Task: estimate the ωB97M-V/SMD//B3LYP-D4 result for the first transition state in the aqueous cleavage of the In-O bond of [In(OH)3-OSi(OH)3]⁻ (a cluster model of a silicate of In) by HCl (3 further explicit waters, etchant at 1 mol/L, its parts already together, a path on which the metal first binds the new group; at this point: In-Cl forms).
Answer: In-O Wiberg bond order (bond to the leaving group) 0.45, IAO partial charge of the central In 1.52 e, partial charge on the leaving oxygen from intrinsic atomic orbital analysis -1.05 e and WBI of the forming In–Cl bond 0.20

Q: What does LAK give for aluminum on nitrogen's site in a stack of monoclinic HfO2(010) sandwiched between TiN(001) electrodes with 7.5 more oxygen atoms per nm² (interface 1, electrode-side interfacial plane, coordination 5 Ti, 9.4×10^13 cm^-2) (remark: one site in one model; the defect moves or rebonds away from this site; includes another atom's leaving its site)?
A: The charge state of the Al atom by Bader charge partitioning is 2.55 e.